DFT results

monoclinic boron carbide (No. 8), substitutional sulfur on the carbon site, site 2a, first coordination shell 6 × B, average site–B distance 1.74 Å; r²SCAN with HSE06 band edges; highest thermodynamically stable charge state: 2 e; lowest value of q among the stable charge states: -2 e
Si(111), with one H on each top Si atom, etch step (*Si)SiH(OH)2 + HF(g) + H2O(g) → *SiH + H2O(g) + SiHF(OH)2(g) (HF breaking the last Si-Si back bond, with H2O as the proton's relay), 1.15 nm² cell; ωB97M-V//r²SCAN+rVV10 (remark: r2SCAN+rVV10 missed its lab check on barriers; a lower path may exist); E(TS) − E(adsorbed state): 1.84 eV; saddle-point energy relative to the separated reactants: 0.88 eV; transition-state energy relative to the adsorbed products: 2.79 eV
wurtzite AlN with Mg on 8.33% of the cation sites and Ti on 8.33% of the cation sites, (0001) film at -3% biaxial strain, one quasi-random Al40Mg4Ti4N48 cell; PBEsol (remark: the same calculation in r2SCAN+rVV10 missed its lab check); high-frequency dielectric constant perpendicular to the c axis: 4.94; εzz^∞ (z ∥ c): 5.35
the aqueous cleavage of the Ge-S bond of Ge(OH)3-SGeH3 (a cluster model of sulfur-passivated germanium) by H2O2 (keeping its O-O bond), 3 further explicit waters, etchant at 1 mol/L, associative path; ωB97M-V/SMD//B3LYP-D4 (remark: this method missed its lab check; the change with temperature is unreliable); overall free-energy barrier ΔG‡ (80 °C, largest climb from the reactants or any earlier minimum): 117.0 kJ mol⁻¹; log10 of the per-bond transition state theory rate in s⁻¹ at 80 °C in 1 M etchant: -4.4
D022 niobium trialuminide (No. 139), D0_22 structure, (111) single crystal, transport along [1-10], fully diffuse surface scattering (p = 0); r²SCAN + a Boltzmann size-effect model (remark: not checked against measurements; its bulk resistivity comes from a calculation that missed its lab check); thin-film resistivity at 295 K and 5 nm thickness: 103 micro-ohm cm; thin-film resistivity at 295 K and 10 nm thickness: 68.4 micro-ohm cm; thin-film resistivity at 295 K and 20 nm thickness: 48.0 micro-ohm cm
loss of one Cl atom from adsorbed Nb(CH3)2Cl to the surface, forming Nb(CH3)2* and Cl*, on Si-terminated NbSi2(10-12); rev-vdW-DF2 (remark: this method puts whole depositions too far uphill; the surface itself rearranges; a bond is so stretched that an adsorbate may be little more than its pieces); ΔEr (each adsorbed species calculated separately): 0.00 eV
dicobalt hexacarbonyl tert-butylacetylene adsorbed on bare bixbyite In2O3(111), coverage 0.56 per nm², reacted: 2 of its C on 1 O, 1 of its Co on 1 O, 2 of its O on 1 In, rearranged, and in the adsorbate 2 Co-C bonds opened and 1 C-C, 1 Co-O and 1 Co-C bonds formed, and in the surface 3 In-O bonds opened; RPBE-D3//r²SCAN+rVV10 (remark: not checked against measurements; electrons probably enter the slab's conduction band, so it's sensitive to the cell and method; other products may be lower); reaction energy for chemisorption from the gas, with reaction at the surface (negative = exothermic): -2.04 eV
clean (100) surface of TiN, reaction Zr(NMe2)4 → C8H23N4Zr* + H* (by C-H scission, on the surface's metal atoms; Zr(NMe2)4 = tetrakis(dimethylamido)zirconium) at a full inhibitor layer of aniline (bound by aniline → C6H6N* + ½ H2; 4.5 per nm²), 1.78 nm² supercell; r²SCAN+rVV10 (remark: not checked against measurements); reaction energy from the separated reactants to the adsorbed products: 1.70 eV